ScHfPt6 (Fm-3m), (111) surface by r2SCAN meta-GGA → surface energy per unit area 2.06 J/m2
Er2O2(SO4) (C2/c), (1 1 0)-oriented surface by r2SCAN meta-GGA → surface energy per unit area 0.94 J/m2
TiNb2 (0001) surface (P-3m1) by r2SCAN+rVV10 → surface energy per unit area 2.34 J/m2
ordered Cd0.8Zn0.2Te (11-26) surface (R3m) by r2SCAN+rVV10 → surface energy per unit area 0.51 J/m2
ScW2C3 (P63/mmc), (10-10) surface by DFT (PBEsol) → surface energy per unit area 2.94 J/m2
Ir2B3 (10-12) surface (P63/mmc) by r2SCAN meta-GGA (remark: perhaps lowered by a distortion) → surface energy per unit area 1.73 J/m2
RbPbAu3Si2Te6 (11-20) surface (P312) by r2SCAN+rVV10 → surface energy per unit area 0.31 J/m2
YZrNbB6 (P6mm), (10-12) surface by r2SCAN meta-GGA → surface energy per unit area 2.88 J/m2
In4GeTe5 (1 0 1) surface (I4/m) by r2SCAN+rVV10 → surface energy per unit area 0.42 J/m2
Cu37Ga9Si6 (01-12) surface (R3m) by DFT (PBEsol) → surface energy per unit area 1.39 J/m2
Sr3Ta2O8 (I41/a), (310) surface by r2SCAN meta-GGA → surface energy per unit area 0.89 J/m2
LiGe (1 1 6) surface (I41/amd) by r2SCAN meta-GGA → surface energy per unit area 0.58 J/m2